Computed values

With BEEF-vdW, on RPBE's structures, we obtain for the (0001) surface of hexagonal In4Hf9N6 in P-6m2 an adsorption energy of H by BEEF-vdW of 0.11 eV.
With r2SCAN, we obtain for monoclinic SrNb7Mo2NS17 in Cm a net magnetic moment of 0.00 μB per atom.
Calculations on the (100) surface of monoclinic Y2MgNSe2F in P21/m with r2SCAN+rVV10 yield a surface energy of 0.60 J/m².
With r2SCAN, we obtain for orthorhombic Mg2NiIr2Si in Cmcm a volume of 14.5 Å³ per atom.
Calculations on triclinic GdAl22O34 in P-1 with r2SCAN yield a shear modulus of 74 GPa and a Young's modulus of 193 GPa.
Calculations on tetragonal Ba4Sn2RuO10 in I4/mmm with r2SCAN yield a formation energy of -2.38 eV per atom.
Calculations on Mg3SnN in Pm-3m with r2SCAN yield a bulk modulus of 81 GPa.
With r2SCAN+rVV10, we obtain for monoclinic MgCdGe2N4 in Pc a density of 5.69 g/cm³, an energy above competing phases of 4 meV/atom and a cohesive energy of 4.28 eV/atom.
Calculations on trigonal Fe2Co3Al in P-3m1 with r2SCAN yield a largest atomic moment of 3.00 μB, a magnetisation of 1.70 T, a size of the spin polarisation at Fermi level of 100 % and a lead of parallel spins over the best other order of 141.1 meV per magnetic atom.
Calculations on orthorhombic Hg2CdZnS4 in Pmm2 with r2SCAN yield a net magnetic moment of 0.00 μB per atom.
With r2SCAN+rVV10, we obtain for cubic Ir3In3As4 in Im-3m a shear modulus of 73 GPa and a Young's modulus of 188 GPa.
Calculations on the (113) surface of tetragonal Zr3Ti4Al13 in P4/mmm with r2SCAN yield a surface energy of 1.57 J/m².